DFT-r2SCAN run on MgCd3Se4 (space group I-42m, no. 121) finished: bulk modulus B = 51 GPa
r²SCAN+rVV10 run on HgCdPCl (space group Pna2_1, no. 33) finished: bulk modulus B = 14 GPa
DFT-r2SCAN run on Na4CdO3 (space group Cc) finished: bulk modulus B = 49 GPa
DFT-r2SCAN run on DyMoB4 (space group Pbam, no. 55) finished: bulk modulus B = 224 GPa
r²SCAN+U run on Sm2NiCoO6 (space group P2_1/c, no. 14) finished: bulk modulus B = 182 GPa
r²SCAN+rVV10 run on Ba3SnBr2 (space group Immm, no. 71) finished: bulk modulus B = 22 GPa
DFT-r2SCAN run on ZrV3O9 (space group C2/c) finished: bulk modulus B = 39 GPa
DFT-r2SCAN run on MoMn3B4 (space group Pm, no. 6) finished: bulk modulus B = 243 GPa
DFT-r2SCAN run on BaGeTeO6 (space group P312, no. 149) finished: bulk modulus B = 106 GPa
r²SCAN+rVV10 run on Ga2TeSe2 (space group I4_1md, no. 109) finished: bulk modulus B = 28 GPa
DFT-PBEsol run on ZrMo7 (space group P4/mmm) finished: bulk modulus B = 249 GPa
r²SCAN+rVV10 run on NdCo2Ge2 (space group I4/mmm, no. 139) finished: bulk modulus B = 118 GPa
DFT-r2SCAN run on NiSn (space group P6_3/mmc, no. 194) finished: bulk modulus B = 126 GPa
r²SCAN+rVV10 run on Hf2PSe2 (space group R-3m, no. 166) finished: bulk modulus B = 51 GPa
r²SCAN+rVV10 run on InGeTe (space group R-3m, no. 166) finished: bulk modulus B = 29 GPa
DFT-r2SCAN run on AgIn3P2Te2 (space group P-4m2, no. 115) finished: bulk modulus B = 53 GPa